Computed values

[rev-vdW-DF2] Rh2Si [Pnma], (012) surface, outer planes as cut: Si/Si/Rh/Rh at depths of 0.0/0.2/0.4/0.5 Å, axes: 5.5 × 3.9 × 7.4 Å (remark: not checked against measurements): work function = 4.98 eV
[rev-vdW-DF2] NiSi2 [Fm-3m, cubic], (210) slab, outer planes as cut: Si2/Ni/Si2/Ni at depths of 0.0/0.6/1.2/1.8 Å (remark: not checked against measurements): work function = 4.92 eV; vs expt.: NiSi2 (Fm-3m): work function = 5.03 eV